Relaxed structures from a DFT study of interstitial C at the coincidence interface of Si-terminated NiSi2(111) with N-terminated TiN(111)

They can include metastable forms and reference structures, such as a clean host or a free molecule. Learned potentials proposed many of the starting structures, and made any amorphous part.

A periodic cell (CN48Ni36Si72Ti36), relaxed in r2SCAN with the first 45 atoms held:
193
Lattice="9.52 3.2978 0 -7.616 6.5957 0 -0.0159 -0.3525 24.9285" pbc="T T T"
Ti 0.306 1.656 19.233
Ti 2.287 3.661 19.218
Ti -0.454 4.377 19.205
Ti -3.348 4.911 19.335
Ti -6.318 5.461 19.349
Ti 3.211 0.944 19.36
Ti -2.504 2.222 19.355
Ti 8.033 2.756 19.421
Ti 5.094 3.204 19.421
Ti 4.212 5.913 19.357
Ti 1.45 6.527 19.365
Ti -1.447 7.036 19.392
N 1.895 2.041 20.399
N -0.888 2.814 20.391
N 1.159 4.834 20.39
N 4.813 1.485 20.456
N 6.697 3.858 20.46
N -1.688 5.34 20.525
N 0.177 7.631 20.457
N 0.099 0.089 20.561
N -3.789 3.319 20.61
N 3.753 4.257 20.557
N -4.71 5.871 20.609
N 3.059 7.093 20.62
Si -4.98 4.329 21.495
Si 1.004 1.163 21.707
Si -1.187 4.036 21.697
Si 2.369 4.491 21.696
Si 6.536 4.207 22.139
Si 0.58 7.601 22.135
Si -3.011 7.752 22.138
Ni -3.132 3.182 22.677
Ni -4.908 6.486 22.681
Ni 2.627 6.594 22.68
Ni 0.74 3.223 22.897
Ni 8.427 3.162 22.915
Ni 4.562 3.312 22.918
Ni -1.251 6.493 22.939
Si -1.142 2.089 23.432
Si 2.664 2.154 23.442
Si 0.696 5.419 23.445
Si 6.453 2.124 23.494
Si -3.08 5.336 23.52
Si 4.481 5.473 23.521
Si 2.723 8.744 23.526
Si -3.073 3.549 0.052
Si -4.912 6.83 0.058
Si 2.679 6.9 0.058
Si 0.779 3.555 0.177
Si 4.551 3.601 0.193
Si 8.439 3.564 0.191
Si -1.158 6.805 0.208
Ni 2.693 2.408 0.91
Ni -1.167 2.474 0.891
Ni 6.484 2.457 0.899
Ni 0.806 5.78 0.902
Ni 4.561 5.794 0.942
Ni -3.061 5.71 0.963
Ni 2.717 9.061 0.954
Si 2.679 4.638 1.648
Si 0.762 1.372 1.662
Si -4.948 4.653 1.728
Si -1.116 4.656 1.661
Si 6.473 4.666 1.655
Si -3.028 7.926 1.681
Si 0.79 7.961 1.669
Si 2.698 2.429 3.239
Si 6.5 2.442 3.239
Si -1.128 2.456 3.221
Si 0.794 5.743 3.228
Si 4.599 5.759 3.243
Si -3.05 5.723 3.269
Si 2.689 9.051 3.256
Ni 0.765 1.37 3.984
Ni -1.107 4.647 3.982
Ni 2.705 4.628 3.955
Ni 6.511 4.647 3.97
Ni -3.014 7.921 4.015
Ni 0.787 7.934 3.99
Ni -4.957 4.637 4.051
Si 4.631 3.551 4.747
Si -3.013 3.538 4.755
Si 8.402 3.548 4.771
Si 0.79 3.55 4.774
Si -1.105 6.811 4.797
Si 2.672 6.812 4.8
Si -4.969 6.855 4.782
Si 2.744 4.621 6.294
Si -3.016 7.928 6.345
Si 0.776 7.88 6.332
Si 0.686 1.4 6.423
Si -4.983 4.64 6.356
Si -1.095 4.561 6.394
Si 6.597 4.677 6.379
Ni 8.397 3.443 7.032
Ni 4.673 3.546 7.012
Ni -3.073 3.582 6.997
Ni 0.872 3.6 7.034
Ni -4.988 6.849 7.056
Ni -1.112 6.791 7.091
Ni 2.663 6.771 7.113
Si 2.77 2.473 7.82
Si -3.058 5.778 7.814
Si 6.508 2.406 7.88
Si 4.605 5.705 7.858
Si 2.651 8.971 7.873
Si 0.747 5.707 8.008
Ni -1.061 2.425 8.313
Si -2.981 3.611 9.236
Si 0.899 3.516 9.333
Si 8.374 3.532 9.366
Si 4.696 3.568 9.429
Si -5.154 6.897 9.406
Si 2.61 6.641 9.516
Si -1.117 6.826 9.501
Ni 2.919 2.412 10.056
Ni 6.548 2.403 10.142
Ni 4.71 5.742 10.138
Ni -3.121 5.926 10.064
Ni 0.541 1.497 10.204
Ni 2.543 8.836 10.175
Ni 0.637 5.607 10.377
Si -4.869 4.653 10.519
Si -1.375 2.595 10.694
Si -2.914 8.054 11.234
Si 0.536 7.774 11.284
Si 6.527 4.263 11.389
Si -1.503 4.975 11.359
Si 2.665 3.442 11.935
C 1.296 4.802 11.932
Si 0.422 1.609 12.33
Si -6.221 5.45 12.322
Si 4.3 6.001 12.283
N 4.792 1.562 13.018
N 3.769 4.413 13.045
N 0.191 7.669 13.043
N 0.245 0.002 13.142
N 1.913 2.26 13.123
N 6.702 3.843 13.11
N -1.761 5.338 13.06
N 3.075 7.121 13.098
N -0.748 2.571 13.246
N 1.015 4.953 13.189
N -4.802 5.959 13.247
N -3.845 3.168 13.262
Ti -3.114 6.504 14.145
Ti 6.42 2.1 14.18
Ti -2.161 3.72 14.214
Ti -0.275 6.042 14.292
Ti -1.267 0.99 14.364
Ti 3.615 2.654 14.368
Ti 5.492 4.805 14.399
Ti 1.615 8.185 14.383
Ti 1.73 0.515 14.521
Ti 0.686 3.272 14.473
Ti -4.946 4.342 14.502
Ti 2.607 5.476 14.464
N -1.522 7.095 15.507
N 3.32 1.022 15.588
N 0.387 1.59 15.618
N -2.473 2.115 15.58
N 7.99 2.671 15.578
N 5.161 3.191 15.582
N 2.323 3.786 15.599
N -0.577 4.36 15.554
N -3.36 4.876 15.562
N -6.274 5.445 15.647
N 4.193 5.964 15.646
N 1.33 6.563 15.589
Ti 4.857 1.554 16.819
Ti 2.012 2.142 16.838
Ti -0.889 2.672 16.811
Ti -3.745 3.203 16.842
Ti 1.043 4.916 16.816
Ti -1.829 5.427 16.765
Ti -4.636 5.975 16.847
Ti 0.11 7.648 16.84
Ti 0.092 -0.06 16.86
Ti 6.72 3.761 16.855
Ti 3.886 4.339 16.855
Ti 2.938 7.12 16.878
N 0.711 3.238 17.991
N -2.146 3.807 18.04
N 1.664 0.475 18.061
N -1.248 1.042 18.077
N 6.433 2.126 18.142
N 3.611 2.624 18.079
N -4.985 4.334 18.103
N 5.468 4.853 18.112
N 2.643 5.431 18.064
N -0.208 6.025 18.058
N -3.053 6.523 18.096
N 1.655 8.205 18.114

A periodic cell (CN48Ni36Si72Ti36), relaxed in r2SCAN with the first 45 atoms held:
193
Lattice="9.52 3.2978 0 -7.616 6.5957 0 -0.0159 -0.3525 24.9285" pbc="T T T"
Ti 0.306 1.656 19.233
Ti 2.287 3.661 19.218
Ti -0.454 4.377 19.205
Ti -3.348 4.911 19.335
Ti -6.318 5.461 19.349
Ti 3.211 0.944 19.36
Ti -2.504 2.222 19.355
Ti 8.033 2.756 19.421
Ti 5.094 3.204 19.421
Ti 4.212 5.913 19.357
Ti 1.45 6.527 19.365
Ti -1.447 7.036 19.392
N 1.895 2.041 20.399
N -0.888 2.814 20.391
N 1.159 4.834 20.39
N 4.813 1.485 20.456
N 6.697 3.858 20.46
N -1.688 5.34 20.525
N 0.177 7.631 20.457
N 0.099 0.089 20.561
N -3.789 3.319 20.61
N 3.753 4.257 20.557
N -4.71 5.871 20.609
N 3.059 7.093 20.62
Si -4.98 4.329 21.495
Si 1.004 1.163 21.707
Si -1.187 4.036 21.697
Si 2.369 4.491 21.696
Si 6.536 4.207 22.139
Si 0.58 7.601 22.135
Si -3.011 7.752 22.138
Ni -3.132 3.182 22.677
Ni -4.908 6.486 22.681
Ni 2.627 6.594 22.68
Ni 0.74 3.223 22.897
Ni 8.427 3.162 22.915
Ni 4.562 3.312 22.918
Ni -1.251 6.493 22.939
Si -1.142 2.089 23.432
Si 2.664 2.154 23.442
Si 0.696 5.419 23.445
Si 6.453 2.124 23.494
Si -3.08 5.336 23.52
Si 4.481 5.473 23.521
Si 2.723 8.744 23.526
Si -3.074 3.553 0.053
Si -4.914 6.833 0.057
Si 2.679 6.902 0.057
Si 0.774 3.558 0.177
Si 4.551 3.605 0.193
Si 8.437 3.567 0.191
Si -1.156 6.811 0.207
Ni 2.689 2.413 0.903
Ni -1.173 2.475 0.897
Ni 6.483 2.46 0.9
Ni 0.808 5.783 0.9
Ni 4.56 5.797 0.947
Ni -3.06 5.719 0.959
Ni 2.714 9.062 0.954
Si 0.762 1.374 1.66
Si 2.678 4.64 1.652
Si -4.945 4.66 1.723
Si -1.117 4.661 1.655
Si 6.469 4.666 1.667
Si -3.033 7.933 1.682
Si 0.788 7.965 1.669
Si 2.695 2.435 3.231
Si 6.497 2.446 3.243
Si -1.139 2.456 3.225
Si 0.796 5.75 3.222
Si 4.597 5.767 3.249
Si -3.048 5.738 3.262
Si 2.69 9.054 3.255
Ni 0.764 1.373 3.981
Ni 2.704 4.63 3.964
Ni 6.499 4.645 3.994
Ni -4.947 4.653 4.045
Ni -1.107 4.655 3.97
Ni -3.022 7.936 4.019
Ni 0.787 7.937 3.995
Si -3.012 3.546 4.754
Si 0.784 3.553 4.759
Si 4.623 3.554 4.785
Si 8.401 3.551 4.773
Si -1.113 6.822 4.783
Si 2.685 6.823 4.783
Si -4.969 6.863 4.788
Si 2.747 4.633 6.301
Si -3.021 7.936 6.347
Si 0.788 7.894 6.332
Si 0.694 1.396 6.401
Si -1.106 4.586 6.363
Si -4.964 4.66 6.352
Si 6.585 4.674 6.405
Ni 8.402 3.45 7.036
Ni -3.064 3.588 6.995
Ni 0.867 3.609 7.018
Ni 4.644 3.541 7.078
Ni -1.122 6.815 7.077
Ni 2.693 6.788 7.083
Ni -4.979 6.862 7.073
Si 2.739 2.458 7.816
Si -3.053 5.782 7.818
Si 6.508 2.417 7.89
Si 4.615 5.72 7.881
Si 0.76 5.756 7.905
Si 2.673 8.983 7.877
Ni -1.096 2.409 8.316
Si -2.965 3.628 9.246
Si 0.721 3.495 9.26
Si 8.381 3.483 9.371
Si 4.704 3.558 9.511
Si 2.653 6.676 9.479
Si -1.115 6.839 9.491
Si -5.057 6.981 9.472
Ni 6.556 2.399 10.141
Ni 2.795 2.564 10.082
Ni 4.753 5.75 10.149
Ni -3.087 5.894 10.058
Ni 0.503 1.465 10.203
Ni 0.681 5.647 10.232
Ni 2.607 8.858 10.164
Si -4.842 4.656 10.528
C 1.868 4.146 10.574
Si -1.373 2.604 10.724
Si -2.961 8.034 11.175
Si 0.549 7.772 11.264
Si 6.521 4.269 11.393
Si -1.443 4.98 11.358
Si 0.403 1.608 12.334
Si 2.186 3.917 12.326
Si -6.224 5.465 12.324
Si 4.297 6.037 12.282
N 4.768 1.555 12.971
N 3.719 4.473 13.033
N 0.2 7.656 13.028
N 0.237 0.008 13.146
N 1.89 2.299 13.08
N 6.682 3.847 13.111
N -1.767 5.331 13.056
N 3.071 7.144 13.104
N -4.808 5.971 13.248
N -0.77 2.559 13.259
N -3.85 3.176 13.271
N 1.103 4.841 13.301
Ti -3.107 6.504 14.139
Ti 6.412 2.091 14.168
Ti -2.174 3.719 14.224
Ti -0.215 5.993 14.181
Ti 3.634 2.631 14.309
Ti -1.288 0.984 14.364
Ti 5.471 4.813 14.405
Ti 1.609 8.193 14.385
Ti 1.72 0.52 14.53
Ti 0.657 3.272 14.505
Ti -4.945 4.358 14.504
Ti 2.595 5.503 14.511
N -1.498 7.072 15.473
N 3.323 1.024 15.573
N 0.377 1.575 15.633
N -2.484 2.111 15.584
N 7.98 2.668 15.577
N 5.155 3.183 15.566
N 2.33 3.779 15.613
N -0.583 4.359 15.561
N -3.36 4.88 15.563
N 1.321 6.571 15.599
N -6.276 5.452 15.653
N 4.201 5.975 15.66
Ti 4.845 1.563 16.808
Ti 2.017 2.135 16.84
Ti -0.891 2.658 16.825
Ti -3.746 3.209 16.849
Ti 6.717 3.754 16.849
Ti 1.035 4.921 16.826
Ti -1.824 5.433 16.755
Ti -4.628 5.978 16.846
Ti 0.105 7.644 16.834
Ti 0.083 -0.062 16.865
Ti 3.895 4.333 16.863
Ti 2.946 7.122 16.888
N 0.711 3.236 17.992
N -2.142 3.812 18.04
N 1.662 0.472 18.061
N -1.254 1.037 18.083
N 6.429 2.123 18.138
N 3.611 2.623 18.079
N -4.981 4.339 18.109
N 5.469 4.854 18.113
N 2.645 5.431 18.065
N -0.21 6.027 18.063
N -3.052 6.526 18.091
N 1.652 8.2 18.117

A periodic cell (CN48Ni36Si72Ti36), relaxed in r2SCAN with the first 45 atoms held:
193
Lattice="9.52 3.2978 0 -7.616 6.5957 0 -0.0159 -0.3525 24.9285" pbc="T T T"
Ti 0.306 1.656 19.233
Ti 2.287 3.661 19.218
Ti -0.454 4.377 19.205
Ti -3.348 4.911 19.335
Ti -6.318 5.461 19.349
Ti 3.211 0.944 19.36
Ti -2.504 2.222 19.355
Ti 8.033 2.756 19.421
Ti 5.094 3.204 19.421
Ti 4.212 5.913 19.357
Ti 1.45 6.527 19.365
Ti -1.447 7.036 19.392
N 1.895 2.041 20.399
N -0.888 2.814 20.391
N 1.159 4.834 20.39
N 4.813 1.485 20.456
N 6.697 3.858 20.46
N -1.688 5.34 20.525
N 0.177 7.631 20.457
N 0.099 0.089 20.561
N -3.789 3.319 20.61
N 3.753 4.257 20.557
N -4.71 5.871 20.609
N 3.059 7.093 20.62
Si -4.98 4.329 21.495
Si 1.004 1.163 21.707
Si -1.187 4.036 21.697
Si 2.369 4.491 21.696
Si 6.536 4.207 22.139
Si 0.58 7.601 22.135
Si -3.011 7.752 22.138
Ni -3.132 3.182 22.677
Ni -4.908 6.486 22.681
Ni 2.627 6.594 22.68
Ni 0.74 3.223 22.897
Ni 8.427 3.162 22.915
Ni 4.562 3.312 22.918
Ni -1.251 6.493 22.939
Si -1.142 2.089 23.432
Si 2.664 2.154 23.442
Si 0.696 5.419 23.445
Si 6.453 2.124 23.494
Si -3.08 5.336 23.52
Si 4.481 5.473 23.521
Si 2.723 8.744 23.526
Si -3.11 3.581 0.052
Si -4.945 6.864 0.052
Si 2.645 6.93 0.053
Si 0.732 3.592 0.172
Si 4.508 3.646 0.19
Si 8.399 3.599 0.186
Si -1.2 6.845 0.204
Ni -1.214 2.506 0.888
Ni 2.643 2.452 0.897
Ni 6.435 2.502 0.887
Ni 0.76 5.82 0.891
Ni 2.678 9.101 0.943
Ni -3.101 5.752 0.955
Ni 4.515 5.843 0.95
Si -1.163 4.694 1.647
Si 2.628 4.682 1.637
Si 0.742 8.008 1.641
Si 0.716 1.414 1.653
Si -4.991 4.707 1.728
Si 6.419 4.709 1.656
Si -3.083 7.973 1.666
Si -1.208 2.514 3.213
Si 2.616 2.497 3.223
Si 6.412 2.514 3.221
Si 0.716 5.805 3.209
Si 4.517 5.841 3.249
Si 2.621 9.115 3.24
Si -3.118 5.796 3.258
Ni 2.619 4.698 3.942
Ni 0.698 8.007 3.941
Ni 0.687 1.431 3.971
Ni -1.184 4.704 3.962
Ni 6.415 4.718 3.975
Ni -3.104 7.999 3.994
Ni -5.021 4.736 4.056
Si 4.53 3.622 4.749
Si 8.315 3.619 4.73
Si -1.198 6.885 4.741
Si 2.589 6.9 4.743
Si -3.093 3.616 4.755
Si 0.706 3.615 4.761
Si -5.05 6.952 4.812
Si 2.621 4.718 6.282
Si -3.139 8.031 6.328
Si 0.663 7.972 6.265
Si 0.602 1.491 6.402
Si -1.208 4.643 6.37
Si -5.063 4.768 6.36
Si 6.462 4.768 6.369
Ni 8.286 3.521 6.973
Ni 4.527 3.635 7.017
Ni -3.172 3.677 7.004
Ni 0.754 3.683 7.022
Ni -1.236 6.883 7.013
Ni 2.562 6.898 7.02
Ni -5.074 7 7.111
Si 6.361 2.506 7.807
Si 4.478 5.816 7.802
Si -3.159 5.872 7.815
Si 2.571 9.077 7.835
Si 2.635 2.633 7.936
Si 0.651 5.837 7.876
Ni -1.186 2.545 8.306
Si 8.303 3.704 9.187
Si -3.151 3.699 9.272
Si 0.644 3.741 9.339
Si 2.412 6.886 9.422
Si -1.341 6.954 9.377
Si 4.551 3.756 9.521
Si -5.179 7.2 9.519
Ni 4.411 5.965 10.02
Ni 6.314 2.503 10.063
Ni -3.245 6.013 10.057
Ni 2.469 9.11 10.117
Ni 0.422 1.698 10.177
Ni 2.642 2.831 10.222
Ni 0.454 5.84 10.159
Si -5.058 4.824 10.43
Si -1.53 2.716 10.718
C 8.177 2.787 10.839
Si 4.498 1.591 11.211
Si -1.527 5.067 11.321
Si 0.346 7.661 11.397
Si 7.007 4.027 11.571
Si 2.311 3.783 12.227
Si 4.293 6.018 12.236
Si 0.429 1.615 12.321
Si -6.161 5.473 12.366
N 4.773 1.574 13.008
N 0.282 -0.005 13.147
N 3.787 4.452 13.06
N -1.769 5.34 13.057
N 3.074 7.151 13.091
N 0.149 7.626 13.118
N 1.914 2.221 13.16
N -3.838 3.147 13.228
N 6.742 3.782 13.243
N 1.162 4.785 13.175
N -0.757 2.536 13.264
N -4.763 5.965 13.281
Ti -3.08 6.488 14.145
Ti 6.41 2.064 14.24
Ti -2.148 3.695 14.202
Ti -0.187 5.921 14.191
Ti -1.217 0.983 14.435
Ti 3.639 2.634 14.356
Ti 5.478 4.818 14.402
Ti 1.634 8.174 14.399
Ti 1.745 0.528 14.538
Ti 0.702 3.269 14.464
Ti -4.927 4.332 14.503
Ti 2.604 5.473 14.452
N -0.572 4.341 15.547
N -1.483 7.049 15.495
N 3.341 1.013 15.597
N 0.398 1.571 15.649
N -2.471 2.108 15.591
N 7.999 2.651 15.604
N 5.17 3.181 15.59
N 2.337 3.777 15.609
N -3.347 4.865 15.56
N 4.208 5.962 15.649
N 1.339 6.552 15.587
N -6.263 5.436 15.655
Ti 4.851 1.554 16.838
Ti 2.015 2.126 16.847
Ti -0.877 2.67 16.819
Ti 1.045 4.913 16.811
Ti -1.822 5.424 16.756
Ti 0.118 7.63 16.841
Ti 0.098 -0.084 16.88
Ti -3.732 3.203 16.85
Ti 6.727 3.747 16.862
Ti 3.907 4.331 16.86
Ti -4.626 5.967 16.852
Ti 2.955 7.096 16.881
N 0.716 3.237 17.995
N -2.139 3.805 18.041
N 1.669 0.468 18.068
N -1.242 1.036 18.081
N 6.436 2.117 18.143
N 3.613 2.621 18.084
N -4.979 4.328 18.105
N 5.473 4.852 18.116
N 2.646 5.422 18.065
N -0.202 6.015 18.061
N -3.047 6.518 18.096
N 1.661 8.19 18.117

A periodic cell (CN48Ni36Si72Ti36), relaxed in r2SCAN with the first 45 atoms held:
193
Lattice="9.52 3.2978 0 -7.616 6.5957 0 -0.0159 -0.3525 24.9285" pbc="T T T"
Ti 0.306 1.656 19.233
Ti 2.287 3.661 19.218
Ti -0.454 4.377 19.205
Ti -3.348 4.911 19.335
Ti -6.318 5.461 19.349
Ti 3.211 0.944 19.36
Ti -2.504 2.222 19.355
Ti 8.033 2.756 19.421
Ti 5.094 3.204 19.421
Ti 4.212 5.913 19.357
Ti 1.45 6.527 19.365
Ti -1.447 7.036 19.392
N 1.895 2.041 20.399
N -0.888 2.814 20.391
N 1.159 4.834 20.39
N 4.813 1.485 20.456
N 6.697 3.858 20.46
N -1.688 5.34 20.525
N 0.177 7.631 20.457
N 0.099 0.089 20.561
N -3.789 3.319 20.61
N 3.753 4.257 20.557
N -4.71 5.871 20.609
N 3.059 7.093 20.62
Si -4.98 4.329 21.495
Si 1.004 1.163 21.707
Si -1.187 4.036 21.697
Si 2.369 4.491 21.696
Si 6.536 4.207 22.139
Si 0.58 7.601 22.135
Si -3.011 7.752 22.138
Ni -3.132 3.182 22.677
Ni -4.908 6.486 22.681
Ni 2.627 6.594 22.68
Ni 0.74 3.223 22.897
Ni 8.427 3.162 22.915
Ni 4.562 3.312 22.918
Ni -1.251 6.493 22.939
Si -1.142 2.089 23.432
Si 2.664 2.154 23.442
Si 0.696 5.419 23.445
Si 6.453 2.124 23.494
Si -3.08 5.336 23.52
Si 4.481 5.473 23.521
Si 2.723 8.744 23.526
Si -3.087 3.556 0.056
Si -4.922 6.839 0.058
Si 2.669 6.906 0.059
Si 0.76 3.557 0.176
Si 4.538 3.618 0.197
Si 8.428 3.569 0.194
Si -1.174 6.816 0.211
Ni 2.675 2.422 0.906
Ni -1.185 2.475 0.896
Ni 6.467 2.471 0.905
Ni 0.792 5.78 0.89
Ni -3.078 5.721 0.97
Ni 4.546 5.81 0.962
Ni 2.71 9.069 0.959
Si 0.749 1.38 1.668
Si 2.663 4.648 1.655
Si -1.134 4.661 1.655
Si 6.454 4.678 1.681
Si -3.051 7.94 1.683
Si 0.777 7.964 1.65
Si -4.961 4.667 1.756
Si 2.671 2.445 3.236
Si -1.161 2.467 3.228
Si 6.473 2.462 3.248
Si 0.772 5.742 3.214
Si -3.082 5.742 3.279
Si 4.572 5.784 3.271
Si 2.672 9.063 3.263
Ni 0.74 1.388 3.991
Ni 2.675 4.639 3.969
Ni -1.138 4.66 3.967
Ni 6.479 4.672 4.017
Ni -3.051 7.947 4.016
Ni 0.764 7.929 3.954
Ni -4.978 4.669 4.101
Si 8.378 3.54 4.747
Si -3.038 3.568 4.799
Si 0.755 3.569 4.778
Si 4.594 3.567 4.78
Si -1.142 6.834 4.765
Si 2.647 6.826 4.804
Si -4.999 6.891 4.827
Si 2.703 4.628 6.319
Si 0.749 7.846 6.295
Si 0.633 1.41 6.431
Si -1.141 4.582 6.362
Si -5.002 4.678 6.421
Si 6.595 4.702 6.436
Si -3.071 7.965 6.351
Ni 8.377 3.354 6.981
Ni 0.81 3.636 7.047
Ni -1.162 6.811 7.042
Ni -3.085 3.626 7.063
Ni 4.628 3.563 7.053
Ni 2.634 6.77 7.113
Ni -5.019 6.915 7.114
Si 6.464 2.437 7.848
Si 2.69 2.556 7.906
Si 0.715 5.744 7.943
Si 4.58 5.74 7.87
Si -3.084 5.817 7.852
Si 2.631 8.971 7.901
Ni -1.097 2.282 8.011
Si 8.293 3.578 9.322
Si -2.784 3.699 9.325
Si 0.402 3.505 9.35
Si -1.247 7.015 9.394
Si 4.552 3.667 9.483
Si -5.271 7.121 9.462
Si 2.55 6.646 9.552
Ni 6.446 2.519 10.114
Ni 4.763 5.855 10.141
Ni -3.279 6.261 10.061
Ni 0.433 1.447 10.209
Ni 2.582 2.8 10.202
Ni 0.406 5.68 10.212
Ni 2.485 8.83 10.175
C -1.217 4.035 10.453
Si -4.856 4.762 10.451
Si 4.569 1.658 11.242
Si 0.462 7.811 11.243
Si -1.277 2.437 11.333
Si 6.426 4.294 11.416
Si -1.713 5.511 11.412
Si 2.308 3.797 12.206
Si 0.616 1.471 12.316
Si -6.182 5.413 12.324
Si 4.324 6.024 12.278
N 4.767 1.601 13.021
N 0.189 7.669 13.021
N -0.757 2.526 13.058
N 6.679 3.839 13.134
N 3.775 4.456 13.059
N 1.151 4.79 13.147
N -1.809 5.4 13.112
N 3.092 7.118 13.1
N 0.278 -0.044 13.156
N 1.951 2.22 13.164
N -3.827 3.182 13.269
N -4.788 5.958 13.274
Ti 6.437 2.096 14.186
Ti -0.172 5.979 14.165
Ti -3.11 6.533 14.198
Ti -2.183 3.757 14.272
Ti -1.264 0.974 14.351
Ti 3.638 2.648 14.358
Ti 0.675 3.281 14.419
Ti 5.483 4.822 14.411
Ti 1.624 8.172 14.379
Ti -4.933 4.348 14.512
Ti 2.599 5.47 14.455
Ti 1.735 0.501 14.565
N -0.57 4.356 15.527
N -1.483 7.072 15.485
N 3.327 1.028 15.604
N 0.368 1.585 15.6
N -2.467 2.113 15.575
N 7.99 2.667 15.567
N 5.167 3.188 15.586
N 2.313 3.778 15.59
N -3.357 4.882 15.582
N 1.329 6.559 15.577
N -6.273 5.438 15.662
N 4.201 5.966 15.655
Ti 4.847 1.562 16.837
Ti 2.005 2.133 16.829
Ti -0.879 2.665 16.804
Ti 6.721 3.762 16.849
Ti 1.027 4.915 16.794
Ti -1.808 5.427 16.753
Ti 0.107 7.646 16.823
Ti 0.075 -0.064 16.859
Ti -3.74 3.203 16.854
Ti 3.892 4.337 16.862
Ti -4.623 5.967 16.86
Ti 2.94 7.109 16.878
N 0.71 3.239 17.987
N -2.137 3.807 18.037
N 1.662 0.469 18.06
N -1.247 1.044 18.076
N 6.436 2.125 18.137
N 3.607 2.624 18.08
N -4.984 4.33 18.108
N 5.466 4.852 18.114
N 2.637 5.426 18.06
N -0.203 6.026 18.057
N -3.046 6.522 18.096
N 1.654 8.2 18.113
